Relaxed structures from a DFT study of Be on Ga's site next to Ga on Sb's site in GaSb (F-43m)

They can include metastable forms, forms that only their symmetry keeps from distorting, and reference structures, such as a clean host or a free molecule. Many lattices were held, and may come from another functional. Learned potentials proposed many of the starting structures, and made any amorphous part.

A supercell with the defect (1 Be, 32 Ga and 31 Sb atoms, charge -1), relaxed in r2SCAN:
64
Lattice="0.0002 0 -12.2639 12.2651 0 -0.0002 0 -12.2653 0" pbc="T T T"
Sb 1.499 -10.76 -10.764
Sb 7.662 -10.736 -10.732
Sb 4.59 -7.678 -10.741
Sb 10.734 -7.658 -10.734
Sb 1.548 -4.59 -10.745
Sb 7.663 -4.601 -10.739
Sb 4.581 -1.556 -10.749
Sb 10.717 -1.527 -10.729
Ga 3.064 -12.261 -9.222
Ga 6.128 -9.2 -9.202
Ga 12.263 -9.204 -9.196
Ga 3.058 -6.131 -9.211
Ga 9.199 -6.123 -9.196
Ga 6.132 -3.056 -9.199
Ga 12.262 -3.071 -9.212
Ga 9.194 0 -9.19
Sb 4.599 -10.736 -7.668
Sb 1.54 -7.656 -7.658
Sb 7.668 -7.665 -7.663
Sb 4.592 -4.6 -7.667
Sb 1.53 -1.529 -7.676
Sb 7.679 -1.541 -7.653
Sb 10.739 -10.744 -7.646
Sb 10.739 -4.594 -7.649
Ga 3.064 -9.198 -6.133
Ga 9.206 -9.191 -6.125
Ga 0.023 -6.104 -6.102
Ga 6.136 -6.122 -6.131
Ga 3.054 -3.06 -6.13
Ga 9.234 -3.036 -6.097
Ga 0.002 -0.022 -6.101
Ga 6.143 -0.001 -6.139
Sb 1.557 -10.741 -4.595
Sb 7.686 -10.744 -4.592
Sb 4.597 -7.658 -4.597
Sb 10.748 -7.657 -4.583
Sb 7.682 -4.593 -4.592
Sb 4.603 -1.526 -4.615
Sb 1.496 -4.504 -4.52
Sb 10.831 -1.6 -4.499
Be 12.008 -3.35 -3.322
Ga 0.005 -9.221 -3.061
Ga 6.134 -9.204 -3.069
Ga 3.053 -6.11 -3.07
Ga 6.117 -3.071 -3.069
Ga 2.969 -0.122 -3.055
Ga 9.229 -0.022 -3.063
Ga 9.227 -6.105 -3.044
Sb 4.565 -10.761 -1.568
Sb 10.81 -4.505 -1.57
Sb 10.736 -10.741 -1.509
Sb 1.53 -7.664 -1.536
Sb 7.672 -7.657 -1.526
Sb 4.584 -4.59 -1.518
Sb 7.653 -1.528 -1.537
Ga 1.74 -1.318 -1.326
Ga 2.977 -3.009 -0.088
Ga 0.013 -0.121 -0.096
Ga 6.107 -12.261 -0.002
Ga 3.054 -9.221 -0.013
Ga 9.198 -9.199 -0.003
Ga 6.117 -6.13 -0.01
Ga 12.261 -6.11 -0.013
Ga 9.2 -3.06 -0.013

A supercell with the defect (1 Be, 32 Ga and 31 Sb atoms, charge -1), relaxed in HSE06:
64
Lattice="0.0002 0 -12.2639 12.2651 0 -0.0002 0 -12.2653 0" pbc="T T T"
Sb 1.497 -10.759 -10.763
Sb 7.661 -10.736 -10.732
Sb 4.589 -7.678 -10.741
Sb 10.734 -7.657 -10.734
Sb 1.547 -4.595 -10.742
Sb 7.664 -4.6 -10.739
Sb 4.586 -1.556 -10.744
Sb 10.713 -1.528 -10.726
Ga 3.064 -12.261 -9.224
Ga 0 -9.202 -9.194
Ga 6.129 -9.199 -9.202
Ga 3.06 -6.132 -9.21
Ga 9.2 -6.123 -9.195
Ga 6.136 -3.055 -9.195
Ga 12.262 -3.072 -9.212
Ga 9.193 0.001 -9.188
Sb 4.599 -10.735 -7.67
Sb 1.54 -7.655 -7.657
Sb 7.667 -7.664 -7.663
Sb 4.592 -4.6 -7.666
Sb 1.529 -1.528 -7.678
Sb 7.68 -1.539 -7.651
Sb 10.739 -10.743 -7.646
Sb 10.738 -4.593 -7.649
Ga 3.065 -9.197 -6.134
Ga 9.207 -9.192 -6.125
Ga 0.022 -6.104 -6.102
Ga 6.136 -6.123 -6.131
Ga 3.051 -3.06 -6.13
Ga 9.233 -3.037 -6.098
Ga 0.003 -0.024 -6.102
Ga 6.143 0.001 -6.139
Sb 1.555 -10.738 -4.599
Sb 7.685 -10.743 -4.592
Sb 4.597 -7.657 -4.597
Sb 10.748 -7.657 -4.584
Sb 7.681 -4.593 -4.592
Sb 4.605 -1.528 -4.619
Sb 1.491 -4.504 -4.52
Sb 10.829 -1.601 -4.502
Be 11.992 -3.362 -3.339
Ga 0.005 -9.221 -3.061
Ga 6.136 -9.202 -3.066
Ga 3.052 -6.11 -3.07
Ga 6.118 -3.072 -3.069
Ga 2.976 -0.116 -3.065
Ga 9.229 -0.023 -3.063
Ga 9.229 -6.105 -3.045
Sb 4.567 -10.759 -1.569
Sb 10.81 -4.505 -1.575
Sb 10.731 -10.738 -1.511
Sb 1.53 -7.665 -1.536
Sb 7.674 -7.655 -1.527
Sb 4.588 -4.594 -1.519
Sb 7.652 -1.528 -1.537
Ga 1.751 -1.311 -1.316
Ga 2.989 -3.02 -0.077
Ga 0.002 -0.115 -0.09
Ga 6.107 -12.26 -0.002
Ga 3.055 -9.224 -0.012
Ga 9.197 -9.197 -0.001
Ga 6.12 -6.132 -0.008
Ga 12.262 -6.111 -0.015
Ga 9.201 -3.06 -0.016

A supercell with the defect (1 Be, 32 Ga and 31 Sb atoms, charge -1), relaxed in PBEsol:
64
Lattice="0.0002 0 -12.2639 12.2651 0 -0.0002 0 -12.2653 0" pbc="T T T"
Sb 1.49 -10.778 -10.78
Sb 4.566 -1.556 -10.765
Sb 7.66 -10.737 -10.732
Sb 4.584 -7.686 -10.746
Sb 10.733 -7.656 -10.729
Sb 1.551 -4.585 -10.749
Sb 7.657 -4.603 -10.74
Sb 10.709 -1.524 -10.719
Ga 3.059 -12.263 -9.228
Ga 9.187 -12.262 -9.179
Ga 6.126 -9.2 -9.205
Ga 12.258 -9.214 -9.201
Ga 3.053 -6.135 -9.218
Ga 9.198 -6.118 -9.193
Ga -0.001 -3.071 -9.212
Ga 6.123 -3.05 -9.207
Sb 4.599 -10.738 -7.671
Sb 1.54 -7.656 -7.658
Sb 7.67 -7.664 -7.662
Sb 4.591 -4.603 -7.674
Sb 1.53 -1.527 -7.672
Sb 10.741 -10.744 -7.637
Sb 10.743 -4.588 -7.642
Sb 7.681 -1.549 -7.65
Ga 6.152 -12.263 -6.144
Ga 3.067 -9.195 -6.136
Ga 9.211 -9.184 -6.121
Ga 0.024 -6.095 -6.093
Ga 6.14 -6.118 -6.133
Ga 3.06 -3.063 -6.131
Ga 9.248 -3.029 -6.082
Ga 0.004 -0.023 -6.09
Sb 1.565 -10.738 -4.594
Sb 7.694 -10.744 -4.59
Sb 4.601 -7.656 -4.599
Sb 10.759 -7.652 -4.572
Sb 7.688 -4.588 -4.587
Sb 4.612 -1.524 -4.622
Sb 1.499 -4.482 -4.502
Sb 10.861 -1.608 -4.47
Be 12.109 -3.259 -3.222
Ga 0.014 -9.224 -3.053
Ga 6.13 -9.213 -3.073
Ga 3.058 -6.106 -3.074
Ga 6.118 -3.071 -3.066
Ga 2.949 -0.153 -3.065
Ga 9.241 -0.022 -3.063
Ga 9.238 -6.095 -3.041
Sb 4.551 -10.777 -1.576
Sb 10.829 -4.482 -1.567
Sb 10.737 -10.737 -1.502
Sb 1.531 -7.655 -1.536
Sb 7.672 -7.655 -1.526
Sb 4.58 -4.585 -1.515
Sb 7.658 -1.526 -1.537
Ga 1.633 -1.413 -1.433
Ga 2.95 -2.993 -0.115
Ga 0.001 -0.153 -0.119
Ga 6.103 -12.263 -0.008
Ga 3.045 -9.233 -0.021
Ga 9.195 -9.195 0
Ga 6.112 -6.134 -0.013
Ga 12.258 -6.106 -0.008
Ga 9.2 -3.063 -0.007

A supercell with the defect (1 Be, 32 Ga and 31 Sb atoms, charge -1), relaxed in RPBE:
64
Lattice="0.0002 0 -12.2639 12.2651 0 -0.0002 0 -12.2653 0" pbc="T T T"
Sb 1.483 -10.802 -10.798
Sb 4.578 -7.689 -10.752
Sb 1.564 -4.567 -10.757
Sb 4.55 -1.557 -10.781
Sb 7.659 -10.732 -10.732
Sb 10.737 -7.647 -10.728
Sb 7.657 -4.608 -10.743
Sb 10.713 -1.514 -10.705
Ga 9.178 -12.256 -9.172
Ga 6.122 -9.194 -9.209
Ga 12.254 -9.23 -9.216
Ga 3.042 -6.137 -9.224
Ga 9.199 -6.112 -9.187
Ga 0.005 -3.072 -9.21
Ga 6.11 -3.053 -9.221
Ga 3.055 0.001 -9.23
Sb 4.598 -10.732 -7.672
Sb 1.532 -7.658 -7.66
Sb 7.674 -7.662 -7.657
Sb 4.587 -4.608 -7.674
Sb 7.679 -1.556 -7.651
Sb 1.535 -1.526 -7.66
Sb 10.745 -10.745 -7.628
Sb 10.75 -4.583 -7.63
Ga 6.158 -12.255 -6.152
Ga 3.066 -9.188 -6.137
Ga 9.217 -9.175 -6.115
Ga 0.034 -6.085 -6.08
Ga 6.143 -6.112 -6.133
Ga 3.064 -3.069 -6.117
Ga 9.261 -3.014 -6.069
Ga 0.008 -0.021 -6.075
Sb 1.583 -10.74 -4.581
Sb 7.704 -10.745 -4.586
Sb 4.603 -7.647 -4.595
Sb 10.773 -7.647 -4.559
Sb 7.7 -4.583 -4.581
Sb 4.625 -1.514 -4.617
Sb 1.488 -4.452 -4.469
Sb 10.895 -1.619 -4.436
Ga 6.116 -9.229 -3.077
Ga 3.061 -6.09 -3.073
Be 12.21 -3.152 -3.121
Ga 6.12 -3.072 -3.061
Ga 9.256 -0.021 -3.058
Ga 0.022 -9.231 -3.044
Ga 9.251 -6.085 -3.033
Ga 2.914 -0.209 -3.049
Sb 4.533 -10.801 -1.585
Sb 10.861 -4.451 -1.58
Ga 1.44 -1.59 -1.625
Sb 10.75 -10.74 -1.483
Sb 7.671 -7.657 -1.534
Sb 1.534 -7.645 -1.532
Sb 4.574 -4.566 -1.502
Sb 7.671 -1.526 -1.531
Ga 2.901 -2.937 -0.165
Ga 0.015 -0.21 -0.152
Ga 3.037 -9.246 -0.03
Ga 9.194 -9.188 0
Ga 6.106 -6.137 -0.024
Ga 12.258 -6.09 -0.007
Ga 9.213 -3.069 -0.002
Ga 6.1 0.001 -0.012
